Calculated properties

Neutral V_{Cu} in CuTiSb in I4/mmm (supercell of 30 atoms) was studied in GGA-PBEsol, where its average DOS within approximately ±0.4 eV of the Fermi level equals 0.616 states/eV per atom.

Neutral Zn_{Al} in AlZnY2 in Fm-3m (32-atom simulation cell, with respect to the elemental phases) was studied in GGA-PBEsol, where its energy of formation equals 0.21 eV.

Within PBEsol+DMFT, the (010) surface of NiPS in Pca21 (11.0 Å film) is found to have a computed band gap of 0.00 eV.

Neutral O_{i} in MoW3Ta2N6 in Cm (supercell of 36 atoms) was studied in TM, where its average DOS within approximately ±0.4 eV of the Fermi level equals 0.409 states/eV per atom.

Within r2SCAN meta-GGA, Sn_{Pb} (next to 5 S and 1 Se) in Pb4S3Se in Cmmm (site fraction 1/16) is found to have a lattice constant a of 8.510 Å, a unit-cell parameter b of 12.04 Å, a c lattice constant of 4.255 Å, an average distance from the impurity site to the 6 nearest atoms of 2.965 Å and a volume change per atom of -0.426 %.

Within MACE-MPA-0 (machine-learned potential), ZnPt7Si2 in I4/mmm is found to have a wavenumber of the lowest-lying optical phonon at the Brillouin zone centre (negative if imaginary) of 50.54 1/cm.

Within r2SCAN+D3(BJ), a free-standing 2D crystal of Sb6S4Se2Te3 in Cm (1L nanosheet) is found to have a cleavage energy E_cl of 0.30 J/m2.

A (001)-oriented surface of Zn6Ni5Mn in Immm (film thickness 5.6 Å) was studied in GGA-PBEsol, where its electron work function equals 4.58 eV.

Within GGA-PBEsol, Se substituting for S (site 1 of 3) in a sheet of FeNb2S6 (1 in 18) is found to have an average DOS within approximately ±0.4 eV of the Fermi level of 0.415 states/eV per atom, a degree of spin polarisation around E_F of -55.67 %, a net spin magnetisation per cell of 6.355 μ_B and a largest local spin magnetic moment μ_spin of 2.153 μ_B.

Neutral V_{As} (next to 4 Ga) in Ga2In3As2Sb3 in Imm2 (supercell of 30 atoms) was studied in HSE06 hybrid DFT, where its computed largest spacing between adjacent energy levels near the Fermi level equals 0.510 eV and its computed HOMO-LUMO gap equals 0.000 eV.

Within r2SCAN meta-GGA, Zn3CdMg4O8 in P3m1 is found to have a lattice constant a of 3.286 Å and a c lattice constant of 21.09 Å.

NiTiZr2 in P4mm was studied in EAM (force field) (remark: doubtful: it relaxed to a cell whose proportions differ from the given one's by over 8%), where its compression modulus equals 110 GPa.